Computed values

According to DFT-HSE06, Na3AlF6 in P21/c has a calculated minimum vertical gap between the valence and conduction bands of 9.61 eV.

At the DFT-r2SCAN level, Ti3TlC2 in P6_3/mmc shows a mass per unit volume of 7.61 g cm⁻³, a decomposition energy (negative if stable) of -12 meV/atom, a cohesive energy per atom of 6.03 eV/atom and an electronic density of states at the Fermi level N(E_F) of 0.30 per eV per atom.

At the DFT-r2SCAN level, HfZn3 in Pm-3m (no spin) shows an E_f of -0.2 eV/atom.

According to PBEsol+DMFT at 600 K with a fixed double counting, paramagnetic, Tm2Ni3In5 in Cmc2_1 (remark: 4f levels left out; 4f moments left out) has a DMFT spectral gap in the paramagnetic state of 0.0 eV, a DMFT mass enhancement of 1.11, an electronic specific heat coefficient γ per formula unit from dynamical mean-field theory of 13.7 mJ/(mol K²), a maximum instantaneous local moment along a single axis (DMFT) of 0.98 Bohr magnetons and a largest long-time local moment (z component, paramagnetic DMFT) of 0.06 Bohr magnetons.

At the DFT-r2SCAN level, the (01-11) surface of Ta3Fe8Ga in P3m1 shows an E_surf of 2.6 J/m^2.

According to DFT-r2SCAN, Mn7Co in Im-3m has a mass per unit volume of 6.61 g cm⁻³, a decomposition energy (negative if stable) of 66 meV/atom, a cohesive energy per atom of 3.44 eV/atom and an electronic density of states at the Fermi level N(E_F) of 0.85 per eV per atom.

At the DFT-HSE06 level, FeTi2O5 in Cmcm shows an E_f of -2.8 eV/atom.

At the DFT-HSE06 level, CuAl2Cr3S8 in R3m shows a calculated energy gap of 2.1 eV.